Computed values

| Crystal | Symmetry | Case | expt. | Theory | Remark | Result |
|---|---|---|---|---|---|---|
| W2MoVSe8 | Pmm2 | neutral Se vacancy (site 4 of 4), 24-atom cell | - | HSE06 | doubtful: the cells may be in different spin or electronic states, so their differences needn't come from the stated change | near-Fermi-level density of states (DOS, window half-width ≈ 0.4 eV) 0.098 states/eV per atom |
| PdCo2Ti2 | P4/mbm | - | - | r2SCAN | - | lattice parameter a 6.787 Å; unit cell dimension c 2.882 Å; D_calc 8.007 g/cc; mean nearest-neighbour distance 2.475 Å; shortest interatomic distance 2.428 Å |
| CuGa2PS2 | I-4m2 | - | - | PBEsol | - | B0 86 GPa |
| CsIBrF | I4/mmm | - | - | HSE06 | - | average electron effective mass 0.42 m_0 |
| GaMg3 | R-3m | Ge on the Ga site (Ge_Ga) (site 1 of 2), sublattice concentration 1/8 | - | MS0 | doubtful: it includes the strain energy of another functional's geometry | energy of substitution 0.1 eV |
| Ruddlesden-Popper Ba2ZrO4 | I4/mmm | (100) surface, 4.2 Å film | - | PBEsol | - | ionization energy 3.9 eV |
| SnCrRbSe4 | Pm | neutral Se monovacancy (V_Se) (site 2 of 4), 28-atom host supercell | - | r2SCAN | doubtful: the moment doesn't fit the electron count, so bands are partly filled on this k-mesh | total magnetization of the cell 10.5 μ_B; largest local spin magnetic moment μ_spin 3.141 μ_B |
| Ga2VZr6 | - | (10-10)-cut slab, thickness ≈ 13 Å, indices referred to the ordered cell, Sn substituted for the outermost Ga | - | PBEsol | - | mean nearest-neighbour distance 2.775 Å; geometric thickness (center to center of the outermost atoms) 11.39 Å; substituent–host nearest-neighbor distance in the film 2.897 Å |
| AlMg3Sr4 | P4/mmm | neutral interstitial Al (Al_i), 32-atom host supercell | - | HSEsol | - | near-Fermi-level density of states (DOS, window half-width ≈ 0.4 eV) 0.627 states/eV per atom |
| V3ZrC4 (11-20) surface | R-3m | film 6.0 angstroms in thickness | - | LDA | - | near-Fermi-level density of states (DOS, window half-width ≈ 0.2 eV) 0.557 states/eV per atom |
| Mg3Zr4 | P63/m | (0001) surface, 9.9 Å film | - | r2SCAN+rVV10 | - | surface energy γ 1.5 J/m^2 |
| ordered In0.625Al0.375P0.375As0.625 | Pm | neutral As-on-P antisite defect (As_P) (next to 4 In), 32-atom supercell, referenced to the pure elements | - | PBEsol | - | ΔEf 0.1 eV |
| ordered Hf2Al0.75Ga0.25N | R-3m | - | - | PBEsol | - | near-Fermi-level density of states (DOS, window half-width ≈ 0.4 eV) 0.333 states/eV per atom; energy of mixing ΔE_mix (reference states: Hf2GaN and Hf2AlN, both in space group R-3m) 2.952 meV/atom |
| ordered SnSe0.875S0.125 | P1 | - | - | r2SCAN+rVV10 | - | energy of mixing ΔE_mix (reference states: SnS and SnSe, both in space group Cmc21) 1.999 meV/atom |
| YSc3In2N6 | P-3m1 | neutral N vacancy (next to 3 In and 3 Y), 36-atom cell | - | HSE06 | doubtful | total magnetization of the cell 0.500 μ_B; largest local spin magnetic moment μ_spin 0.058 μ_B |
| ZnCa3 (100) surface | Pnma | film 3.9 angstroms in thickness | - | HSE06 | - | near-Fermi-level density of states (DOS, window half-width ≈ 0.2 eV) 0.584 states/eV per atom |
| Ge2ZrF8 | C2/m | isolated sheet, layer number N = 1 | - | HISS | - | theoretical band gap 6.7 eV |
| Ni6Fe5Cr | C2/m | - | - | PET-OMat-S (machine-learned potential) | - | softest optical mode frequency at q = 0 (negative if unstable) 119.3 cm-1 |
| Ba2Pt6GeAs | R-3m | (11-20) surface, 10.0 Å film | - | r2SCAN | - | electron work function 4.3 eV |
| L10 VIr | P4/mmm | Co substituting for Ir, 1 in 16 | - | r2SCAN | - | near-Fermi-level density of states (DOS, window half-width ≈ 0.4 eV) 1.008 states/eV per atom |
| ordered W0.75Mo0.25Se0.5Te1.5 | P-6m2 | - | - | r2SCAN+rVV10 | - | theoretical width of the largest electronic gap close to EF 0.389 eV; theoretical energy of the lowest unoccupied state relative to the highest occupied state 0.389 eV |
| PbFCl-type BaFI (100) surface | - | film 4.6 angstroms in thickness | - | HSE06 | - | ionization energy 7.1 eV |
| In3Se2S2 (010) surface | C2/m | film 5.8 angstroms in thickness | - | TASK | - | near-Fermi-level density of states (DOS, window half-width ≈ 0.2 eV) 0.275 states/eV per atom |
| TlLuPo2 | R-3m | - | - | PBEsol | - | B0 35 GPa |
| CuCr3TiTe8 | R3m | - | - | PBEsol | - | volume 25 Å³/atom |
| stannite SnZnCu2S4 | - | Ru on the Zn site (Ru_Zn), sublattice concentration 1/5 | - | HSE06 | doubtful: it includes the strain energy of another functional's geometry | energy of substitution 3.4 eV |
| LaSc5Zn4 | P4/mmm | (101) surface, 6.5 Å film | - | r2SCAN+SOC | doubtful: it includes the strain energy of another functional's geometry | surface energy γ 1.4 J/m^2 |
| AlGaBa | P3m1 | neutral interstitial Ba (Ba_i), 54-atom host supercell | - | HSE12s | - | near-Fermi-level density of states (DOS, window half-width ≈ 0.4 eV) 0.537 states/eV per atom |
| ordered FeGa0.5Al0.5 | Fm-3m | neutral Fe-on-Al antisite defect (Fe_Al), 32-atom supercell, referenced to the pure elements | - | r2SCAN | doubtful | ΔEf -0.4 eV |
| cristobalite-type GeO2 | P4_12_12 | - | a = 4.99, c = 7.06 Å (α-cristobalite type) | r2SCAN | - | lattice parameter a 4.983 Å; unit cell dimension c 7.114 Å |
| Hf4C3O | Cmmm | neutral C interstitial, 32-atom cell, from the pure elements | - | HSE06 | doubtful: it includes the strain energy of another functional's geometry | ΔEf 3.8 eV |
| ordered PbS0.2Se0.4Te0.4 (010) surface | Imm2 | film 9.3 angstroms in thickness | - | HSE06 | - | theoretical band gap 1.1 eV |